N12 predicts that Re substituting for Ta (site 2 of 2) in SrTa2V2O11 (Cm) (1 in 4) (remark: doubtful: the moment doesn't fit the electron count, so bands are partly filled on this k-mesh) has a calculated largest energy gap near the Fermi level of 1.558 eV and a calculated energy gap between occupied and unoccupied states of 0.000 eV.
hybrid DFT (HSE06) predicts that CoBaNaH₆ (F4̄3m) has a calculated largest energy gap near the Fermi level of 4.387 eV and a calculated energy gap between occupied and unoccupied states of 4.387 eV.
DD-RSH-CAM predicts that a neutral In-on-Ga antisite (In(Ga)) (site 1 of 4) in Al₃Ga₄InSe₈ (P3m1) (64-atom simulation cell) has a calculated largest energy gap near the Fermi level of 2.127 eV and a calculated energy gap between occupied and unoccupied states of 2.127 eV.
hybrid DFT (HSE06) predicts that S-site F (F(S)) in ullmannite-type IrSbS (substitution level 1/8) (remark: doubtful) has a calculated largest energy gap near the Fermi level of 0.779 eV, a total spin magnetic moment of the cell of 0.250 μ_B and a maximum spin magnetic moment on a single atom of 0.063 μ_B.
DFT (LDA) predicts that Al₅Ga₂P₅As₂ (Cm) has a calculated largest energy gap near the Fermi level of 1.265 eV and a calculated energy gap between occupied and unoccupied states of 1.265 eV.
DFT (r2SCAN) gives Be substituting for Ge in ZrGeO4 (C2/c) (1 in 4) a calculated largest energy gap near the Fermi level of 3.602 eV and a calculated energy gap between occupied and unoccupied states of 0.130 eV.
M08-HX predicts that In3Al2N3P2 (Cm) has a calculated largest energy gap near the Fermi level of 2.761 eV and a calculated energy gap between occupied and unoccupied states of 2.761 eV.
r2SCANh predicts that CaSrNI (P6̄m2) has a calculated largest energy gap near the Fermi level of 3.173 eV and a calculated energy gap between occupied and unoccupied states of 3.173 eV.
CAM-B3LYP predicts that Al-site Sn (Sn(Al)) in Al₂SrS₄ (Cccm) (substitution level 1/12) (remark: doubtful) has a calculated largest energy gap near the Fermi level of 3.604 eV.
HISS gives In₅P₂AsSb₂ (F222) a calculated largest energy gap near the Fermi level of 0.628 eV and a calculated energy gap between occupied and unoccupied states of 0.628 eV.
DFT (LDA) predicts that Zn₂Cd₂S₃Se (Fmm2) has a calculated largest energy gap near the Fermi level of 0.927 eV and a calculated energy gap between occupied and unoccupied states of 0.927 eV.
DFT (r2SCAN) predicts that Al₃GaIn₂Sb₆ (P3m1) has a calculated largest energy gap near the Fermi level of 0.357 eV and a calculated energy gap between occupied and unoccupied states of 0.357 eV.